Calculations on an O atom (bonded to 3 In; 3.70 Å from the defect) at an O vacancy (charge +2; the missing O was bonded to 3 In; nearest metals In at 2.1 Å, In at 2.1 Å, In at 2.7 Å, Zn at 3.0 Å and In at 3.8 Å) in amorphous In-Zn-O with In:Zn = 5:1 with r²SCAN (remark: not checked against measurements; a learned potential made the glass; without the cell's charged background, about 0.2 eV higher per unit of positive charge; with the core hole its sign may differ) yield an initial-state chemical shift of the O 1s binding energy from its mean in the defect-free film of 0.33 eV and an initial-state contribution to the O 1s binding energy shift, referenced to the same atom with no defect present of 0.15 eV.
With r²SCAN, we obtain for an O atom (bonded to 3 In and 1 Zn; 3.95 Å from the defect) at an O vacancy holding one H (charge +1; as H on metal; the missing O was bonded to 3 In and 1 Zn; nearest metals Zn at 2.0 Å, In at 2.1 Å, In at 2.2 Å, In at 2.8 Å and In at 3.5 Å) in amorphous In-Zn-O with In:Zn = 2:1 (remark: not checked against measurements; a learned potential made the glass; without the cell's charged background, about 0.2 eV higher per unit of positive charge; with the core hole its sign may differ) an initial-state chemical shift of the O 1s binding energy from its mean in the defect-free film of 0.04 eV and an initial-state contribution to the O 1s binding energy shift, referenced to the same atom with no defect present of 0.07 eV.
With r²SCAN, we obtain for an O atom (bonded to 3 Ga; 2.77 Å from the defect) at an O vacancy holding one H (charge -1; as H on metal; the missing O was bonded to 3 Ga; nearest metals Ga at 1.6 Å, Ga at 1.9 Å, Ga at 2.1 Å, Ga at 3.2 Å and Ga at 3.4 Å) in amorphous Ga2O3 (remark: not checked against measurements; a learned potential made the glass; metals trap two of the electrons; without the cell's charged background, about 0.2 eV higher per unit of positive charge; with the core hole its sign may differ) an initial-state chemical shift of the O 1s binding energy from its mean in the defect-free film of 0.25 eV and an initial-state contribution to the O 1s binding energy shift, referenced to the same atom with no defect present of -0.13 eV.
Calculations on an O atom (neighbours Zn at 1.83 Å (which has 3 O), Zn at 1.87 Å (4 O), Zn at 1.89 Å (4 O)) in amorphous Ga-Zn oxide (Ga:Zn = 2:1) (defect-free, quenched sample 6) with r²SCAN (remark: not checked against measurements; a learned potential made the glass) yield an initial-state chemical shift of the O 1s binding energy from its mean in the defect-free film of -0.95 eV.
With r²SCAN, we obtain for an O atom (bonded to 1 In, 2 Ga and 1 Zn; 2.57 Å from the defect) at an O vacancy holding two H (charge +2; as one H on metal and a hydroxyl; the missing O was bonded to 2 In and 1 Zn; nearest metals In at 1.8 Å, Zn at 2.5 Å, Zn at 2.7 Å, In at 2.8 Å and Zn at 3.2 Å) in amorphous mixed oxide of indium, gallium and zinc in the atomic proportions 2:1:2 (remark: not checked against measurements; a learned potential made the glass; the structure isn't a minimum in HSE06; includes a lasting rearrangement of the glass; without the cell's charged background, about 0.2 eV higher per unit of positive charge; with the core hole its sign may differ) an initial-state chemical shift of the O 1s binding energy from its mean in the defect-free film of 0.65 eV and an initial-state contribution to the O 1s binding energy shift, referenced to the same atom with no defect present of 0.11 eV.
With r²SCAN, we obtain for an O atom (bonded to 4 Zn; 3.05 Å from the defect) at interstitial H (charge -1; as a hydroxyl; nearest metals Ga at 2.3 Å, Zn at 2.3 Å, Zn at 2.6 Å, Zn at 2.7 Å and Zn at 2.8 Å) in amorphous mixed oxide of indium, gallium and zinc in the atomic proportions 1:3:6 (remark: not checked against measurements; a learned potential made the glass; metals trap two of the electrons, and in HSE06 such forms are almost never as stable as charge +1; without the cell's charged background, about 0.2 eV higher per unit of positive charge; with the core hole its sign may differ) an initial-state chemical shift of the O 1s binding energy from its mean in the defect-free film of -0.17 eV and an initial-state contribution to the O 1s binding energy shift, referenced to the same atom with no defect present of 0.00 eV.
Calculations on an O atom (bonded to 1 Ga and 3 Zn; 2.82 Å from the defect) at interstitial H (charge -1; as H on metal; nearest metals Zn at 1.6 Å, Zn at 2.0 Å, Zn at 3.2 Å, Ga at 3.2 Å and Zn at 3.5 Å) in amorphous Ga-Zn-O with Ga:Zn = 1:1 with r²SCAN (remark: not checked against measurements; a learned potential made the glass; usually not the lowest form at this charge; without the cell's charged background, about 0.2 eV higher per unit of positive charge; with the core hole its sign may differ) yield an initial-state chemical shift of the O 1s binding energy from its mean in the defect-free film of -0.23 eV and an initial-state contribution to the O 1s binding energy shift, referenced to the same atom with no defect present of -0.24 eV.
With r²SCAN, we obtain for an O atom (bonded to 1 In, 1 Ga and 1 Zn; 2.90 Å from the defect) at interstitial H (charge +1; as a hydroxyl; nearest metals Ga at 2.4 Å, Ga at 2.6 Å, In at 2.8 Å, In at 3.1 Å and Zn at 3.3 Å) in a-InGaZnO₄ (low density, 5.24 g/cc) (remark: not checked against measurements; a learned potential made the glass; includes a lasting rearrangement of the glass; without the cell's charged background, about 0.2 eV higher per unit of positive charge; with the core hole its sign may differ) an initial-state chemical shift of the O 1s binding energy from its mean in the defect-free film of -0.45 eV and an initial-state contribution to the O 1s binding energy shift, referenced to the same atom with no defect present of 0.12 eV.
With r²SCAN, we obtain for an O atom (bonded to 1 In, 2 Ga and 1 Zn; 2.51 Å from the defect) at an O vacancy holding two H (charge 0; as two H on metals; the missing O was bonded to 1 In, 1 Ga and 1 Zn; nearest metals Zn at 2.1 Å, Ga at 2.2 Å, In at 2.6 Å, Ga at 2.8 Å and Zn at 3.1 Å) in amorphous mixed oxide of indium, gallium and zinc in the atomic proportions 1:4:1 (remark: not checked against measurements; a learned potential made the glass; with the core hole its sign may differ) an initial-state chemical shift of the O 1s binding energy from its mean in the defect-free film of -0.07 eV and an initial-state contribution to the O 1s binding energy shift, referenced to the same atom with no defect present of -0.03 eV.
Calculations on an O atom (bonded to 1 In and 2 Ga; to 1 In, 2 Ga and 1 Zn without the defect; 2.46 Å from the defect) at interstitial H (charge -1; as H on metal; nearest metals In at 1.9 Å, Ga at 1.9 Å, Zn at 2.0 Å, Ga at 3.1 Å and Ga at 3.3 Å) in amorphous In-Ga-Zn oxide (In:Ga:Zn = 1:3:2) with r²SCAN (remark: not checked against measurements; a learned potential made the glass; usually not the lowest form at this charge; without the cell's charged background, about 0.2 eV higher per unit of positive charge; with the core hole its sign may differ) yield an initial-state chemical shift of the O 1s binding energy from its mean in the defect-free film of -0.54 eV and an initial-state contribution to the O 1s binding energy shift, referenced to the same atom with no defect present of -0.68 eV.
Calculations on an O atom (bonded to 2 In and 1 Ga; 3.81 Å from the defect) at an O vacancy holding one H (charge -1; as H on metal; the missing O was bonded to 1 In and 2 Ga; nearest metals Ga at 1.7 Å, In at 1.8 Å, Ga at 2.1 Å, Ga at 3.0 Å and Ga at 3.5 Å) in amorphous mixed oxide of indium, gallium and zinc in the atomic proportions 2:3:1 with r²SCAN (remark: not checked against measurements; a learned potential made the glass; the structure isn't a minimum in HSE06; metals trap two of the electrons, and in HSE06 such forms are almost never as stable as charge +1; includes a lasting rearrangement of the glass; without the cell's charged background, about 0.2 eV higher per unit of positive charge; with the core hole its sign may differ) yield an initial-state chemical shift of the O 1s binding energy from its mean in the defect-free film of -0.15 eV and an initial-state contribution to the O 1s binding energy shift, referenced to the same atom with no defect present of -0.13 eV.
With r²SCAN, we obtain for an O atom (bonded to 2 In and 2 Ga; 3.96 Å from the defect) at interstitial H (charge -1; as a hydroxyl; nearest metals Zn at 2.6 Å, In at 2.9 Å, In at 2.9 Å, Ga at 3.0 Å and In at 3.1 Å) in amorphous In-Ga-Zn oxide (In:Ga:Zn = 3:1:1) (remark: not checked against measurements; a learned potential made the glass; it may ionize in a larger cell; metals trap two of the electrons, and in HSE06 such forms are almost never as stable as charge +1; without the cell's charged background, about 0.2 eV higher per unit of positive charge; with the core hole its sign may differ) an initial-state chemical shift of the O 1s binding energy from its mean in the defect-free film of 0.94 eV and an initial-state contribution to the O 1s binding energy shift, referenced to the same atom with no defect present of -0.01 eV.
With r²SCAN, we obtain for an O atom (bonded to 4 In; 2.75 Å from the defect) at an O vacancy (charge +2; the missing O was bonded to 4 In; nearest metals In at 2.2 Å, In at 2.4 Å, In at 2.7 Å, In at 2.8 Å and In at 3.5 Å) in amorphous mixed oxide of indium, gallium and zinc in the atomic proportions 10:1:1 (remark: not checked against measurements; a learned potential made the glass; without the cell's charged background, about 0.2 eV higher per unit of positive charge; with the core hole its sign may differ) an initial-state chemical shift of the O 1s binding energy from its mean in the defect-free film of 0.61 eV and an initial-state contribution to the O 1s binding energy shift, referenced to the same atom with no defect present of 0.37 eV.
Calculations on an O atom (bonded to 1 In and 2 Ga; 1.99 Å from the defect) at interstitial H (charge -1; as a hydroxyl; nearest metals Ga at 2.5 Å, Ga at 2.6 Å, In at 2.7 Å, In at 3.2 Å and Ga at 3.2 Å) in amorphous In-Ga-O with In:Ga = 1:2 with r²SCAN (remark: not checked against measurements; a learned potential made the glass; metals trap two of the electrons, and in HSE06 such forms are almost never as stable as charge +1; without the cell's charged background, about 0.2 eV higher per unit of positive charge; with the core hole its sign may differ) yield an initial-state chemical shift of the O 1s binding energy from its mean in the defect-free film of -0.45 eV and an initial-state contribution to the O 1s binding energy shift, referenced to the same atom with no defect present of 0.13 eV.
With r²SCAN, we obtain for an O atom (bonded to 3 Ga; 2.92 Å from the defect) at an O vacancy holding one H (charge -1; as H on metal; the missing O was bonded to 3 Ga; nearest metals Ga at 1.8 Å, Ga at 1.8 Å, Ga at 2.6 Å, Ga at 3.4 Å and Ga at 3.5 Å) in amorphous In-Ga-O with In:Ga = 1:5 (remark: not checked against measurements; a learned potential made the glass; metals trap two of the electrons, and in HSE06 such forms are almost never as stable as charge +1; includes a lasting rearrangement of the glass; without the cell's charged background, about 0.2 eV higher per unit of positive charge; with the core hole its sign may differ) an initial-state chemical shift of the O 1s binding energy from its mean in the defect-free film of 0.07 eV and an initial-state contribution to the O 1s binding energy shift, referenced to the same atom with no defect present of 0.12 eV.
With r²SCAN, we obtain for an O atom (of a hydroxyl; neighbours Ga at 1.90 Å (which has 4 O), Zn at 2.00 Å (5 O); H at 1.000 Å; 1.0 Å from the defect) at interstitial H (charge +1; as a hydroxyl; nearest metals Ga at 2.2 Å, Ga at 2.4 Å, Zn at 2.5 Å, In at 3.0 Å and In at 3.0 Å) in amorphous In-Ga-Zn oxide (In:Ga:Zn = 3:2:1) (remark: not checked against measurements; a learned potential made the glass; without the cell's charged background, about 0.2 eV higher per unit of positive charge; with the core hole its sign may differ) an initial-state chemical shift of the O 1s binding energy from its mean in the defect-free film of 0.78 eV and an initial-state contribution to the O 1s binding energy shift, referenced to the same atom with no defect present of 0.97 eV.